LaTeI [P4/nmm, No. 129]
functional: GW (G₀W₀@HSE06)
calculated smallest direct gap: 1.385 eV

Ag4TiTe4 [I-42m], -4.5% biaxial strain in the (110) plane
functional: HISS+SOC
calculated smallest direct gap: 1.959 eV
strain energy per atom: 26.82 meV/atom
half-trace of the in-plane stress tensor (compression negative): -3.430 GPa

GeSiO4 [Cmmm], +2% biaxial strain in the (001) plane
functional: GLLB-SC
calculated smallest direct gap: 5.246 eV

BaV2As2O11 [R-3m, No. 166]
functional: r2SCAN+D3(BJ)
calculated smallest direct gap: 0.757 eV

GaScIn2N4 [Cm], +2% biaxial strain in the (100) plane, other dimensions held
functional: HSE06
calculated smallest direct gap: 2.284 eV
strain energy per atom: 13.83 meV/atom
half-trace of the in-plane stress tensor (compression negative): 9.210 GPa

cristobalite-type PNO [I2_12_12_1, No. 24], +1% biaxial strain in the (010) plane
functional: HSE06
calculated smallest direct gap: 7.190 eV
strain energy per atom: 1.265 meV/atom
half-trace of the in-plane stress tensor (compression negative): 1.966 GPa

Ga5Al3Sb4As4 [Amm2, No. 38], +1.5% uniaxial strain along [100]
functional: HSE06
calculated smallest direct gap: 0.843 eV

LuCuO2 [R-3m, No. 166], -1% biaxial strain in the (10-10) plane
functional: B3PW91
calculated smallest direct gap: 4.512 eV

PbAl2ZrO6 [P-3m1, No. 164]
functional: B1WC
calculated smallest direct gap: 2.414 eV

In4AlN5 [Imm2], +2.4% uniaxial strain along [010], other dimensions held
functional: HSE06
calculated smallest direct gap: 0.949 eV
strain energy per atom: 7.045 meV/atom
uniaxial stress (+ tensile, − compressive): 6.458 GPa

Ge11Si5 [P3m1]
functional: PBEsol
remark: doubtful: the gap is so narrow that the bands may be crossed or inverted
calculated smallest direct gap: 0.222 eV

CdSiF6 [R-3, No. 148], +2% biaxial strain in the (10-10) plane, other dimensions held
functional: vdW-DF3-opt1
calculated smallest direct gap: 4.953 eV